crystal	case	functional	remark	¹⁷O quadrupole coupling C_Q (eQV_zz/h) [MHz]
low-density amorphous InGaZnO4 (5.53 g/cm³)	O atom (bonded to 1 In and 2 Ga; 3.05 Å from the defect) at interstitial H (charge -1; as H on metal; nearest metals Ga at 1.6 Å, Zn at 1.7 Å, Ga at 3.1 Å, Ga at 3.1 Å and Ga at 3.1 Å)	HSE06 on r2SCAN geometries	such values missed their lab check; a learned potential made the glass; usually not the lowest form at this charge	5.84
amorphous gallium zinc oxide with an atomic Ga:Zn ratio of 1:5	O atom (bonded to 4 Zn; 3.51 Å from the defect) at an O vacancy (charge +2; the missing O was bonded to 1 Ga and 3 Zn; nearest metals Zn at 2.1 Å, Zn at 2.2 Å, Zn at 2.3 Å, Ga at 2.4 Å and Zn at 3.5 Å)	HSE06 on r2SCAN geometries	such values missed their lab check; a learned potential made the glass; includes a lasting rearrangement of the glass	-2.94